Computed values

r2SCAN with semicore states predicts that an In atom (bonded to 6 O at 2.12 to 2.34 Å) in amorphous In2O3 (defect-free, quenched sample 3) (remark: such values missed their lab check, which had only other elements; a learned potential made the glass) has a C_Q (e²qQ/h) of ¹¹⁵In of 205 MHz.

PBE0-D3(BJ)//ωB97X-D3(BJ) gives F⁻ formation from gaseous HfF3Cl by electron-induced ion-pair dissociation, leaving HfF2Cl⁺ (remark: not checked against measurements) a thermochemical threshold at 0 K of 11.48 eV.

r2SCAN predicts that an O atom (bonded to 2 In, 1 Ga and 1 Zn; 3.62 Å from the defect) at interstitial H (charge +1; as a hydroxyl; nearest metals In at 2.6 Å, In at 2.7 Å, Zn at 3.0 Å, Zn at 3.6 Å and Zn at 3.8 Å) in amorphous InGaZnO4 of low density (4.75 g/cm³) (remark: not checked against measurements; a learned potential made the glass; without the cell's charged background, about 0.2 eV higher per unit of positive charge; with the core hole its sign may differ) has an initial-state ΔBE(O 1s) vs. the O mean in the defect-free film of 0.48 eV and an initial-state O 1s core-level binding energy shift relative to the same atom in the defect-free structure of 0.29 eV.

RPBE on r2SCAN+rVV10 geometries predicts that one W atom on free-standing monolayer 1H-MoTe2 with one Te vacancy in the upper face (remark: not checked against measurements; from below, a trap on the path costs more to leave; assumes that the spin changes freely) has a crossing barrier from the upper face to the lower face, with the landed adatom as initial state of 4.57 eV and a bottom-to-top penetration barrier (E_b) from the as-landed adsorbed state of 0.29 eV.